DFT-PBEsol predicts that the band of the bend of OH bonded to Si (mixed with the Si-O stretch of OH bonded to Si; motion of the slab's own bonds; one mode per cell) at the reacting site before the step O-H* + RuCp2 → O-Ru(C5H5)* + CpH on α-cristobalite SiO2(101) surface with 4.9 single silanol groups per nm² (1.6 nm² supercell) (remark: not checked against measurements; rough, from few k-points) has an in-plane IR intensity per cell (x + y) of 110 km/mol.